DFT results

Formula	Symmetry	Method	Heat of formation [eV atom⁻¹]
Y4Mn5ZrO15	P1	r²SCAN+U	-3.04